formula; symmetry; theory; result
Ca5Ag4Zn; P4/mmm; r2SCAN; "Ca-3d N(EF) per eV per Ca atom 0.84; Ag-4d N(EF) per eV per Ag atom 0.032; Zn-3d N(EF) per eV per Zn atom 0.007"
cubic Sr2Au6Ga; Fm-3m, cubic; r2SCAN; formation energy -0.58 eV/atom
KLu5S8; C2/m; r2SCAN+rVV10; average electron effective mass 0.56 m0
Zr3CoN; Cmcm; r2SCAN; "modulus of rigidity 88.8 GPa; Young's modulus E 225 GPa; Poisson's ratio ν 0.26; ρ 7.12 g/cm3; K 159 GPa; universal elastic anisotropy index 0.16"
MgNi4Zn8; I4/mmm; r2SCAN; cell volume per atom 13.4 Å^3/atom
monoclinic Ca4MnFe3O10; P21/c, monoclinic; HSE06; calculated bandgap 2.65 eV
orthorhombic HfCuGa2; Cmcm, orthorhombic; r2SCAN; "average Bader volume of Hf 15.1 Å3; average Bader volume of Cu 14.4 Å3; average Bader volume of Ga 16.5 Å3"
rhombohedral BaCd3Br8; R-3m, rhombohedral; r2SCAN+rVV10; "mh* (ab plane) 2.8 m0; hole mass parallel to the c-axis 1.1 m0"
tetragonal BaSr2RhIn; P4/mmm, tetragonal; r2SCAN; "reflectivity for light of wavelength 450 nm 35 %; reflectivity for light of wavelength 550 nm 40 %; reflectivity for light of wavelength 633 nm 45 %; reflectivity for light of wavelength 650 nm 46 %"
monoclinic Hf2AlGe; P21/m, monoclinic; r2SCAN; bulk resistivity times mean free path along the axis where the product is largest 29.7 ×10⁻¹⁶ Ω m²
tetragonal La5Ir4Sn10; P4/mbm, tetragonal; r2SCAN; formation energy -0.77 eV/atom
tetragonal ScHfZrCu; P4mm, tetragonal; r2SCAN; bulk modulus B 89 GPa
C5H2N4; Pca21; r2SCAN+rVV10; "carbon 2p occupation number per atom 2.3; centre of gravity of the occupied C 2p states with respect to the top of the valence band -5.18 eV; hydrogen 1s occupation number per atom 0.4; centre of gravity of the occupied H 1s states with respect to the top of the valence band -7.96 eV; nitrogen 2p occupation number per atom 3.6; centre of gravity of the occupied N 2p states with respect to the top of the valence band -3.88 eV"
rhombohedral InGa3Sn3; R-3, rhombohedral; r2SCAN; "imaginary part of the dielectric constant due to interband transitions at 3 eV 10; imaginary part of the dielectric constant due to interband transitions at 5 eV 2.1"
orthorhombic YI2F; Immm, orthorhombic; r2SCAN+rVV10; "effective mass of electrons along the crystallographic a axis 0.29 m0; electron effective mass me* along the c direction 1.8 m0; me* along b 3.2 m0"
orthorhombic LaSbS3; Pnma, orthorhombic; r2SCAN; "nearest-neighbour bond length d(Sb–S) 2.42 Å; nearest-neighbour bond length d(La–S) 2.96 Å"
Am2ZrTiO6; I4/m; r2SCAN+U; "absorption cross section per unit volume of a small sphere in water from 400 to 700 nm 8.1 μm²/μm³; absorption cross section per unit volume of a small sphere in water from 700 to 1350 nm 11 μm²/μm³"
YRhPt2Ge2; P-3m1; r2SCAN; "reflection dip wavelength λ_dip 520 nm; R at the reflectance dip 47 %"
orthorhombic Hg5O4Br2; Ibam, orthorhombic; r2SCAN; "C44 9.3 GPa; C55 14.4 GPa; C66 9.0 GPa"
TiMnCo2Ir2Ga2; P-4m2; r2SCAN; "average Bader charge of Ti 1.51 e; average Bader charge of Mn 0.77 e; average Bader charge of Co -0.10 e; average Bader charge of Ir -1.52 e; average Bader charge of Ga 0.48 e"
tetragonal SrCu2Sn2; I4/mmm, tetragonal; r2SCAN; bulk resistivity times mean free path along the axis where the product is largest 15.9 ×10⁻¹⁶ Ω m²
P2Te; C2/m; r2SCAN+rVV10; "Vzz(Te) -61.4 ×10²¹ V/m²; ηQ(Te) 0.02"
rhombohedral Sc4Ni2Cu; R-3m, rhombohedral; r2SCAN; "imaginary part of the dielectric constant due to interband transitions at 0.5 eV 94; imaginary part of the dielectric constant due to interband transitions at 0.75 eV 46; imaginary part of the dielectric constant due to interband transitions at 1 eV 29; imaginary part of the dielectric constant due to interband transitions at 1.25 eV 18; imaginary part of the dielectric constant due to interband transitions at 1.5 eV 11; imaginary part of the dielectric constant due to interband transitions at 2 eV 10"
tetragonal Mg5AgZn2; I4/mcm, tetragonal; r2SCAN; "Vzz(Ag) 2.41 ×10²¹ V/m²; ηQ(Ag) 0.00; Vzz(Zn) -3.71 ×10²¹ V/m²; ηQ(Zn) 0.02; magnitude of e²qQ/h at the Zn site 10.9 MHz; highest zero-field quadrupole resonance frequency of the Zn nuclei 3.28 MHz"